DFT results

With r2SCAN on r2SCAN+rVV10 geometries, we obtain for a T-phase (P42/nmc) Hf0.5Zr0.5O2 (100) film with 12 layers of metal ions and vacuum on both sides (indices based on a 3.6 × 3.6 × 5.2 Å unit cell, layered Hf/Zr ordering, bare surfaces) (remark: not checked against measurements) a surface formation energy (mean of both faces) of 1.38 J/m² and an absolute electrostatic potential energy difference between the vacuum regions on either side of the slab of 0.01 eV.

With one-shot HSE06 on r2SCAN+rVV10 orbitals and geometries, we obtain for a Pbcn HfO2 (011) slab in vacuum (8 cation layers) (2 adsorbed H2O per face per 38 Å² surface unit cell, indices based on a 4.9 × 5.7 × 5.2 Å unit cell) (remark: the same calculation in r2SCAN+rVV10 missed its lab check) a surface formation energy (mean of both faces, relative to the crystal and free H2O at 0 K) of 0.39 J/m² and a mean H2O uptake energy per molecule, relative to the adsorbate-free film (negative if downhill) of -1.561 eV.